We ran DFT (r2SCAN) on Co₃Ni₃Rh₂ in #59 and found that its electrons per atom (filled shells, Co 3d) is 7.7, its band centre from the Fermi level (filled shells, Co 3d) is -2.95 eV, its electrons per atom (filled shells, Ni 3d) is 8.8, its band centre from the Fermi level (filled shells, Ni 3d) is -2.33 eV, its electrons per atom (filled shells, Rh 4d) is 8.4 and its band centre from the Fermi level (filled shells, Rh 4d) is -3.17 eV.